{"compound": "HBr on the (111) face of fluorinated bixbyite Y2O3 with 9.3 F/nm²", "system": "coverage 0.52 per nm², reacted: split into Br (on Y) and H (on O), 1 Br-H bond opened", "method": "rev-vdW-DF2//r2SCAN+rVV10", "remark": "not checked against measurements; one of several forms of this termination; other products may be lower", "adsorption energy with surface reaction, referenced to the gas-phase molecule (exothermic negative) [eV]": -1.49}
{"compound": "MoO2Cl2 on the bare Si(111) (2×2) adatom–rest-atom surface", "system": "coverage 0.65 per nm², reacted: split into MoO2Cl (on Si) and Cl (on Si), 1 Mo-Cl bond opened", "method": "r2SCAN+rVV10", "remark": "this method missed its lab check; other products may be lower", "adsorption energy with surface reaction, referenced to the gas-phase molecule (exothermic negative) [eV]": -3.99}
{"compound": "Cl2 on clean Pt(111)", "system": "coverage 0.94 per nm², reacted: split into 2 × Cl (on Pt), 1 Cl-Cl bond opened", "method": "RPBE", "remark": "the same calculation in r2SCAN+rVV10 missed its lab check", "adsorption energy with surface reaction, referenced to the gas-phase molecule (exothermic negative) [eV]": -1.88}
{"compound": "Ti(NMe2)4 adsorbed on W(110), with half a layer of O in threefold hollows (2×1)", "system": "coverage 0.88 per nm², reacted: split into TiC6H18N3 (on O and W) and C2H6N (on W), 1 Ti-N bond opened", "method": "rev-vdW-DF2", "remark": "not checked against measurements; other products may be lower", "adsorption energy with surface reaction, referenced to the gas-phase molecule (exothermic negative) [eV]": -2.31}
{"compound": "NO on Ge(100)-(2×1) bearing an OH–H pair on every dimer in the same-side (non-alternating) arrangement along the row", "system": "coverage 0.78 per nm², reacted: its N on 2 Ge, inserted into a surface bond, and in the surface 1 Ge-Ge bond opened", "method": "rev-vdW-DF2//r2SCAN+rVV10", "remark": "not checked against measurements; other products may be lower", "adsorption energy with surface reaction, referenced to the gas-phase molecule (exothermic negative) [eV]": -0.84}
{"compound": "adsorption of OH on GaAs(100)-(2×2) with As–As dimers, each bonded to one H", "system": "coverage 0.78 per nm², reacted: OH2 (with H from the surface, unbound)", "method": "rev-vdW-DF2//r2SCAN+rVV10", "remark": "not checked against measurements; other products may be lower", "adsorption energy with surface reaction, referenced to the gas-phase molecule (exothermic negative) [eV]": -2.66}
{"compound": "adsorbed atomic N on clean monoclinic WO3(001)", "system": "coverage 0.92 per nm², reacted: NO (with O from the surface, on W)", "method": "r2SCAN+rVV10", "remark": "not checked against measurements; other products may be lower", "adsorption energy with surface reaction, referenced to the gas-phase molecule (exothermic negative) [eV]": -1.95}
{"compound": "SiH2I2 adsorbed on bare AlN(10-10)", "system": "coverage 1.08 per nm², reacted: split into SiH2I (on Al and N) and I (on Al), 1 I-Si bond opened", "method": "ωB97M-V//r2SCAN+rVV10", "remark": "not checked against measurements; other products may be lower", "adsorption energy with surface reaction, referenced to the gas-phase molecule (exothermic negative) [eV]": -4.08}